Computed values

compound & space group & case & observed & functional & remark & result \\
\hline
SrHOCl & P6$_{3}$mc, No. 186 & (11$\bar{2}$0)-oriented surface, thickness t = 4.1 Å & - & AM05 & - & E$_{vac}$ − E$_{CBM}$ 1.0 eV \\
Mg4SeTe3 & R3m & - & - & HSE06 & - & atomic volume 32 Å³ per atom \\
RbAgI$_{2}$ & I$\bar{4}$m2, No. 119 & neutral silver interstitial (Ag$_{i}$), calculated in a cell of 36 atoms & - & r2SCAN & doubtful: the moment doesn't fit the electron count, so bands are partly filled on this k-mesh & calculated width of the largest electronic gap close to E$_{F}$ 2.146 eV; calculated highest occupied to lowest unoccupied eigenvalue gap 0.000 eV \\
Pt$_{2}$Si$_{3}$ & P6$_{3}$/mmc, No. 194 & - & - & LDA & - & near-Fermi-level density of states (DOS, window half-width ≈ 0.4 eV) 0.274 states/eV per atom \\
Ge4S2SeTe & P21/m & (010) surface, 7.8 Å film & - & r2SCAN & - & calculated E$_{g}$^dir 0.858 eV \\
La$_{8}$Sb$_{2}$Se$_{5}$S & Cm, No. 8 & distant pair & - & HSE06 & doubtful: it includes the strain energy of another functional's geometry & E(pair) − E(isolated defects) 0.038 eV \\
Ba$_{2}$MgAl$_{2}$As$_{4}$ & P$\bar{1}$, No. 2 & silver-on-magnesium substitution (Ag$_{Mg}$), substitution level 1/4 & - & r2SCAN+D3(BJ)-ATM & - & calculated highest occupied to lowest unoccupied eigenvalue gap 0.000 eV \\
Y2Sc4O9 & Cm & La substituting for Sc (site 3 of 4), 1 in 8 & - & HSE06 & - & calculated width of the largest electronic gap close to E$_{F}$ 5.393 eV; calculated highest occupied to lowest unoccupied eigenvalue gap 5.393 eV \\
NbCrSi & P-62m & (10-10) surface, 11.4 Å film & - & r2SCAN & doubtful & work function 4.3 eV \\
BaHfAs2O8 & P-3 & Bi substituting for As, 25% Bi & - & TPSS & - & calculated width of the largest electronic gap close to E$_{F}$ 2.217 eV; calculated highest occupied to lowest unoccupied eigenvalue gap 2.217 eV \\
TlHClBr & Cm & (010) surface, 10.0 Å film & - & HISS & - & ionization potential (IP) 7.0 eV \\
MgLaCu$_{2}$Ga$_{2}$ & P$\bar{3}$m1, No. 164 & (10$\bar{1}$0)-oriented surface, thickness t = 11.0 Å & - & HSE06 & - & work function 4.2 eV \\
MgHfAs2 & - & (11-20) film, about 8 Å thick (on the ordered crystal's own axes), with Bi for the outermost As & - & HSE06 & doubtful: this k-mesh is coarse for a metal & work function 4.2 eV \\
MgSc$_{2}$Hf & R$\bar{3}$m, No. 166 & (10$\bar{1}$0)-oriented surface, thickness t = 5.5 Å & - & HSE12 & doubtful: it includes the strain energy of another functional's geometry & surface energy σ 1.3 J m⁻² \\
Li$_{2}$CaBr$_{4}$ & C2/m, No. 12 & - & - & HSE06 & - & minimum distance between any two atoms 2.491 angstrom \\
MnSi2 & I4/mmm & (001) surface, 11.0 Å film & - & LDA & - & net spin moment 0.1 Bohr magnetons per atom \\
TiNi3Zn2 & P4/mmm & - & - & PBEsol & - & near-Fermi-level density of states (DOS, window half-width ≈ 0.2 eV) 0.661 states/eV per atom; shear modulus (VRH average) 50.81 GPa; VRH-averaged elastic modulus E 138.5 GPa; single-crystal elastic constant C11 195.3 GPa; single-crystal elastic constant C12 142.9 GPa; single-crystal elastic constant C13 162.1 GPa \\
cubic BaZrO3 & Pm-3m & - & band gap = 5.3 eV (cubic perovskite) & B1WC & - & calculated width of the largest electronic gap close to E$_{F}$ 4.547 eV; calculated highest occupied to lowest unoccupied eigenvalue gap 4.547 eV \\
Sc2MoGa5 & I4mm & (100) surface, 12.3 Å film & - & HSE06 & - & work function 4.4 eV \\
HfNb3O6 & R-3 & As substituting for O (3-fold site), 1 in 24 & - & PBEsol & doubtful: two programs disagree under PBEsol & ΔE$_{sub}$ 6.9 eV \\
Sr$_{2}$NiGe & R3m, No. 160 & (11$\bar{2}$0)-oriented surface, thickness t = 6.3 Å & - & PBEsol & - & work function 2.9 eV \\
ordered WSe$_{1.25}$Te$_{0.75}$ & P3m1, No. 156 & - & - & r2SCAN+D3(BJ) & - & formation energy -0.4 eV atom⁻¹ \\
alpha-vanadia & Pmmn, No. 59 & (100)-oriented surface, thickness t = 3.5 Å & bulk V2O5 (Pmmn): band gap = 2.1 eV & HSEsol & - & calculated bandgap 4.0 eV \\
TiMo2S3Se3 & Cm & - & - & r2SCAN+D3(BJ) & - & average distance between Mo and its 6 nearest neighbours 2.491 angstrom \\